Formula, Space group, System, Functional, Remark, WF [eV]
rhombohedral MgYPd4Sn2, R-3m, "(10-10) face, 5.3 Å film", optPBE-vdW, -, 4.0
hexagonal MgV4AlC2, P-6m2, "(11-20) face, 4.4 Å film", PBEsol, -, 3.9
Sc4GeS3, -, "(100) film, about 8 Å thick, with Y for the outermost Sc", HSE06, -, 2.8
tetragonal SrIr2Ge2, I4/mmm, "(100) face, 6.3 Å film", HSE06, -, 3.9
BaRhB, P4/nmm, "(101) surface, 10.8 Å film", r2SCAN, -, 3.1
tetragonal TiTa8, I4/mmm, "(100) face, 4.9 Å film", r2SCAN, -, 3.7
MoVSe2Te2, Pm, "sheet, 1 layer", v2-sregTM, doubtful, 5.6
ScPd4Ga2Al, R-3m, "(10-10) surface, 5.1 Å film", HSE12, -, 4.2